Simulation summary

Q: What does optB88-vdW give for Y4AlGaN6 (C2/m)?
A: The hole eff. mass (directional harmonic avg.) is 0.464 mₑ.

Task: estimate the DFT (r2SCAN) result for orthorhombic Hf2ZrGa3Al6 (Fmmm, orthorhombic).
Answer: mean Zr–neighbor distance (12 nearest neighbors) 2.911 Å